Calculated properties

Formula; Space group; Theory; Result
tetragonal ordered Si0.5Ge0.5C; P4/mmm, No. 123; GFN1-xTB (tight binding); volume 9.9 Å^3/atom
monoclinic CdSe2O5; C2/c, No. 15; PBEsol; shortest interatomic distance d_min 1.678 angstrom